gas-phase proton-transfer reaction SiH2I2 + CH3SH → SiH2ISCH3 + HI; PW6B95-D3(BJ)//ωB97X-D3(BJ) (remark: the same calculation in ωB97M-V missed its lab check on activation energies; part of the path wasn't followed, so the barrier may be higher); activation enthalpy at 298 K (from separated reactants, singlet path): 60.6 kJ/mol
the gas-phase silylation Ti(CH3)Cl3 + SiH2Cl2 → Ti(SiHCl2)Cl3 + CH4; CCSD(T)//ωB97X-D3(BJ) (remark: not checked against measurements; its basis overbinds saddles with such heavy atoms, so the barrier is probably too low); activation enthalpy at 298 K (from separated reactants, singlet path): 108.1 kJ/mol
the gas-phase insertion TaH3Cp2 + SiH2 → TaH2(SiH3)Cp2; ωB97M-V//ωB97X-D3(BJ) (remark: this method missed its lab check on activation energies); activation enthalpy at 298 K (from separated reactants, singlet path): -103.1 kJ/mol
gas-phase protolysis Ni(CH2CHCH2)2 + CH3C(O)OH → Ni(CH2CHCH2)(CH3C(O)O) + CH3CHCH2; PW6B95-D3(BJ)//ωB97X-D3(BJ) (remark: the same calculation in ωB97M-V missed its lab check on activation energies); activation enthalpy at 298 K (from separated reactants, singlet path): 43.7 kJ/mol
gas-phase proton-transfer reaction Ir(OH)2F4 + H2O → Ir(OH)3F3 + HF; CCSD(T)//ωB97X-D3(BJ) (remark: the same calculation in ωB97M-V missed its lab check on activation energies; strong spin-orbit coupling is left out; its basis overbinds saddles with such heavy atoms, so the barrier is probably too low); activation enthalpy at 298 K (from separated reactants, quartet path): 156.7 kJ/mol
gas-phase proton-transfer reaction MoCl2F3 + HF → MoClF4 + HCl; r2SCAN-D4//ωB97X-D3(BJ) (remark: the same calculation in ωB97M-V missed its lab check on activation energies; the saddle lies below the separated products); activation enthalpy at 298 K (from separated reactants, doublet path): -20.3 kJ/mol
gas-phase abstraction Si(CH3)3(N(CH3)2) + NH2 → Si(CH3)3(N(CH2)(CH3)) + NH3; PBE0-D3(BJ)//ωB97X-D3(BJ) (remark: the same calculation in ωB97M-V missed its lab check on activation energies); activation enthalpy at 298 K (from separated reactants, doublet path): -9.3 kJ/mol
gas-phase proton-transfer reaction SnH2Cl2 + H2 → SnH3Cl + HCl; PBE0-D3(BJ)//ωB97X-D3(BJ) (remark: the same calculation in ωB97M-V missed its lab check on activation energies); activation enthalpy at 298 K (from separated reactants, singlet path): 157.5 kJ/mol
gas-phase proton-transfer reaction NbF2I3 + HI → NbFI4 + HF; CCSD(T)//ωB97X-D3(BJ) (remark: the same calculation in ωB97M-V missed its lab check on activation energies; its basis overbinds saddles with such heavy atoms, so the barrier is probably too low); activation enthalpy at 298 K (from separated reactants, singlet path): 46.9 kJ/mol
SnCl2 + SiH2Cl2 → Sn(SiHCl2)Cl + HCl (silylation, gas phase); r2SCAN-D4//ωB97X-D3(BJ) (remark: not checked against measurements; the saddle lies below the separated products); activation enthalpy at 298 K (from separated reactants, singlet path): 114.0 kJ/mol
insertion VCl4(g) + SiF2(g) → V(SiClF2)Cl3(g); PBE0-D3(BJ)//ωB97X-D3(BJ) (remark: the same calculation in ωB97M-V missed its lab check on activation energies); activation enthalpy at 298 K (from separated reactants, doublet path): -8.6 kJ/mol
gas-phase proton-transfer reaction TaI5 + PH3 → Ta(PH2)I4 + HI; r2SCAN-D4//ωB97X-D3(BJ) (remark: the same calculation in ωB97M-V missed its lab check on activation energies; the saddle lies below the separated products); activation enthalpy at 298 K (from separated reactants, singlet path): 62.3 kJ/mol